When an In atom (neighbours O at 2.03, 2.12 and 2.19 Å; H at 1.78 Å; nearest metal Zn at 3.30 Å; 1.78 Å from the defect) at an O vacancy holding one H (charge +1; as H on metal; the missing O was bonded to 4 In; nearest metals In at 2.0 Å, In at 2.4 Å, In at 2.5 Å, In at 2.7 Å and Zn at 3.1 Å) in amorphous In-Zn oxide (In:Zn = 5:1) is calculated with DFT-r2SCAN (remark: not checked against measurements; a learned potential made the glass; without the cell's charged background, about 0.2 eV higher per unit of positive charge; with the core hole its sign may differ), the initial-state In 1s binding energy relative to the average for indium in the defect-free film is 0.66 eV and the In 1s binding energy shift in the initial-state approximation, relative to the same atom without the defect is 0.31 eV. We ran DFT-r2SCAN on an In atom (with a share of the trapped electrons; neighbours O at 2.14, 2.15, 2.15 and 2.21 Å; nearest metal In at 2.73 Å; 2.3 Å from the defect) at an O vacancy holding one H (charge -1; as H on metal; the missing O was bonded to 3 In; nearest metals In at 1.7 Å, In at 2.3 Å, In at 2.5 Å, In at 3.0 Å and In at 3.0 Å) in amorphous oxide of In and Zn in the atomic ratio 2:1 (remark: not checked against measurements; a learned potential made the glass; the structure isn't a minimum in HSE06; it may ionize in a larger cell; metals trap two of the electrons, and in HSE06 such forms are almost never as stable as charge +1; without the cell's charged background, about 0.2 eV higher per unit of positive charge; with the core hole its sign may differ) and found that its initial-state In 1s binding energy relative to the average for indium in the defect-free film is 0.15 eV and its In 1s binding energy shift in the initial-state approximation, relative to the same atom without the defect is 0.24 eV.